Within r2SCAN, In4ZnCa3N4 [I4mm] (remark: doubtful: the cell and its end members may not have kept one structure) is found to have an energy of mixing from CaInN and ZnInN in the P4/nmm structure of 52.25 meV/atom.